rev-vdW-DF2 run on SiH3SiH2 on Si-terminated tetragonal MoSi2(112) with 8.1 preadsorbed Cl atoms per nm², supercell area of 1.24 nm² (remark: the surface itself rearranges; the layer rearranges into a higher form than its reference, and a lower one may exist; the layer has a lower arrangement that the search missed; may include a further rebuilding of the surface) finished: shortest adsorbate-surface Si-Si bond length = 2.37 Å, d_max(Si-H) within the adsorbate = 1.50 Å, internal Si-Si bond length of the adsorbate = 2.35 Å